First-principles data

Task: estimate the B2GP-PLYP-D3(BJ)//ωB97X-D3(BJ) result for the gas-phase dipolar dissociation e⁻ + InH3(C2H4) → InH3⁻ + C2H4⁺ + e⁻ (remark: not checked against measurements).
Answer: 0 K thermochemical limit for the reaction 10.15 eV

Q: What does r²SCAN-D4//ωB97X-D3(BJ) give for the reaction SbO2Br(g) + e⁻ → SbO2⁺(g) + Br⁻(g) + e⁻ (remark: not checked against measurements; a ground state's spin is unsure)?
A: The 0 K thermochemical limit for the reaction is 8.80 eV.